Computed values

monoclinic Nb2Mo2C3 (space group C2/m) / r2SCAN meta-GGA / formation energy: -0.39 eV per atom
Cd4SeS3 (space group Pm-3m) / HSE06 hybrid DFT / formation energy: -0.62 eV per atom
hexagonal Rh3Sn2Ge (space group P-6), spin-orbit: if heavy / the Boltzmann equation for a metal (on r2SCAN's electron-phonon coupling, with PBEsol's spin-orbit correction) / phonon-limited resistivity at 300 K in r2SCAN, with any correction for spin-orbit coupling: 11.52 μΩ cm / phonon-limited resistivity at 300 K along the best direction in r2SCAN, with any correction for spin-orbit coupling: 4.29 μΩ cm / ratio of the highest to the lowest resistivity by direction in r2SCAN, with any correction for spin-orbit coupling: 17.09 / mean free path of electrons at 300 K in r2SCAN, with any correction for spin-orbit coupling: 13.0 nm / Drude lifetime of the electrons at 300 K: 14.5 fs / resistivity at 300 K of a square wire 8 nm wide in r2SCAN, with any correction for spin-orbit coupling: 6.6 μΩ cm
rhombohedral Ti3B2N2 (space group R-3m) / r2SCAN meta-GGA / volume: 9.1 Å³ per atom
ZnAlSiN3 (space group Cm) / r2SCAN meta-GGA / bulk modulus: 210 GPa
Ba2Sr2Al2TaNbO12 (space group Pmmm) / HSE06 hybrid DFT / computed band gap: 4.62 eV
monoclinic Cu2ZnSiSe2S2 (space group C2) / AMSET without the carriers' screening of phonons (r2SCAN's bands fitted to HSE06's, with spin-orbit coupling) / mobility of holes at 600 K by AMSET: 16 cm²/(V s) / peak power factor with holes at 600 K by AMSET: 20.2 μW/(cm K²) / Seebeck coefficient with 10¹⁹ holes per cm³ at 600 K by AMSET: 461 μV/K / peak figure of merit with holes at 600 K for an assumed lattice: 0.64 / mobility of holes at 600 K by AMSET along the second-best axis: 16 cm²/(V s) / rate at which polar phonons scatter holes in the pure crystal at 600 K: 115.0 per ps
alpha-sodium aluminum dioxide / r2SCAN meta-GGA / density: 3.62 g/cm³ / energy above competing phases: 29 meV/atom / cohesive energy: 5.37 eV/atom; vs experiment: density = 3.61 g/cm³ (α-NaFeO2 type, high-pressure form, synthesised at 110 kbar and 900 C)
rhombohedral Cu2GaAlO4 (space group R-3m) / r2SCAN meta-GGA / density: 5.75 g/cm³ / energy above competing phases: 10 meV/atom / cohesive energy: 5.09 eV/atom
FeCo3Ni4 (space group I4/mmm) / r2SCAN meta-GGA / resistivity times mean free path: 8.7 10⁻¹⁶ Ω m² / resistivity times mean free path, along the best axis: 8.5 10⁻¹⁶ Ω m² / resistivity times mean free path, along the worst axis: 8.8 10⁻¹⁶ Ω m² / spin polarisation of the current, negative for the minority spin: 65 %
trigonal Al5Nb3O12 (space group P-3c1) / r2SCAN+rVV10 with independent particles and HSE06's gap, at 589 nm / birefringence at 589 nm, if that lies below the direct gap: 0.831 / refractive index at 589 nm, if that lies below the direct gap: 2.59
tetragonal TiCuAl4 (space group I4/mmm) / r2SCAN meta-GGA / resistivity at 300 K of a square wire 8 nm wide in r2SCAN: 26.3 μΩ cm
tetragonal Mg3TaO2N2 (space group P4/mmm) / r2SCAN meta-GGA / least plasma energy over polarisations: 4.06 eV / ratio of the second-greatest to the greatest of the three principal plasma energies: 1 / share of sunlight that a flat surface absorbs: 39 % / transmittance of daylight through a film 10 nm thick: 96 % / plasmonic quality −ε1/ε2 at 633 nm: 2.89 / reflectance at 633 nm: 57 %
PrBO3 (space group P21/m) / HSE06 hybrid DFT / formation energy: -3.14 eV per atom
orthorhombic Sr2OCl2 (space group Ibam) / evGW0 from r2SCAN / least direct gap by evGW0: 6.14 eV
chalcopyrite GaAlAs2 / r2SCAN+rVV10 / formation energy: -0.52 eV per atom
monoclinic yttrium oxytungstate / r2SCANh / formation energy: -3.32 eV per atom; vs experiment: formation enthalpy = -3.373 eV/atom
orthorhombic LaBO3 (lanthanum orthoborate) (space group Pnma), temperature: 300 / Boltzmann equation in PET-MAD, on a structure that the potential relaxed and DFT didn't / share of the lattice thermal conductivity that is tunnelling between modes at 300 K by the Boltzmann equation in a learned potential: 9.68 % / share of the heat-carrying phonons' scattering that is by four-phonon collisions at 300 K by the Boltzmann equation in a learned potential: 5.6 % / free path beyond which half of the heat is carried at 300 K by the Boltzmann equation in a learned potential: 13.2 nm / lattice thermal conductivity along a at 300 K by the Boltzmann equation in a learned potential: 3.08 W/(m K) / lattice thermal conductivity along b at 300 K by the Boltzmann equation in a learned potential: 3.34 W/(m K) / lattice thermal conductivity along c at 300 K by the Boltzmann equation in a learned potential: 3.67 W/(m K)
monoclinic Hg3Te2I2 (space group C2) / r2SCAN+rVV10 / density: 7.12 g/cm³ / energy above competing phases: 40 meV/atom / cohesive energy: 1.67 eV/atom; vs experiment: Hg3Te2I2 (monoclinic, C2/c): density = 7.508 g/cm³ (calculated from X-ray cell)
orthorhombic PdAsSe (space group Pbcn), temperature: 300 / r2SCAN+rVV10 / lattice thermal conductivity along c at 300 K by the Boltzmann equation in r2SCAN: 17.79 W/(m K)
tetragonal FePd2Cu (space group P4/mmm) / r2SCAN meta-GGA / formation energy: -0.14 eV per atom
tetragonal Tc4GeSi (space group P4/mmm) / GGA-PBEsol / computed band gap: 0.00 eV
rhombohedral ZnIn3S4 (space group R-3m) / r2SCAN meta-GGA / shear modulus: 16 GPa / Young's modulus: 40 GPa
orthorhombic Ac2BiO2 (space group Cmce), temperature: 300, bands: hse06 / derived from Boltzmann transport at a constant relaxation time (r2SCAN's bands fitted to HSE06's, with spin-orbit coupling), and from Boltzmann transport with scattering in proportion to the density of states (r2SCAN's bands fitted to HSE06's, with spin-orbit coupling) / Seebeck coefficient without doping at 300 K on which both models agree: 250 μV/K
orthorhombic Y3BiTe2 (space group Immm) / Ziman's formula (on r2SCAN's electron-phonon coupling, with PBEsol's spin-orbit correction) / rise of the phonon-limited resistivity with temperature at 300 K in r2SCAN, with any correction for spin-orbit coupling: 0.345 % per K
Cu5CdSn2Te4Se4 (space group P-42m) / r2SCAN meta-GGA / volume: 26.1 Å³ per atom
Cs3Pt3In5 (space group P-6m2) / r2SCAN meta-GGA / contrast of the reflectance between polarisations at 633 nm: 4 points / mean ε2 of the transitions between bands from 800 to 2500 nm: 11.6 / mean absorption of a small sphere in water from 700 to 1350 nm: 7.3 μm² per μm³ / mean absorption of a small sphere in water from 400 to 700 nm: 27.1 μm² per μm³
monoclinic CsB2PO6 (space group C2/c) / HSE06 hybrid DFT / computed least direct gap: 7.14 eV / computed band gap with spin-orbit coupling: 7.05 eV
orthorhombic Pd5Te4 (space group Pmm2) / r2SCAN meta-GGA / shear modulus: 14 GPa / Young's modulus: 38 GPa
monoclinic Bi2Ge4Te5Se2 (space group Cm) / r2SCAN+D4 / formation energy: -0.17 eV per atom
monoclinic Y4Bi3O6F9 (space group Pc) / HSE06 hybrid DFT / computed least direct gap: 4.67 eV
Cs4Hg3Zn3Ge2Se12 (space group C2) / r2SCAN meta-GGA / shear modulus: 11 GPa / Young's modulus: 29 GPa